{"formula": "reconstructed amorphous Al2O3 with F", "case": "one impact of a neutral 5 eV H atom, incident along the surface normal, aim point 0.1 Å from the topmost Al, trajectory 0.84 Å from F (1.3 Å above the top) and 0.10 Å from a top Al, T = 0 K", "xc": "r2SCAN molecular dynamics", "remark": "one trajectory, not a mean; a learned potential made the glass", "energy of the most energetic F recoil in the target [eV]": 0.25}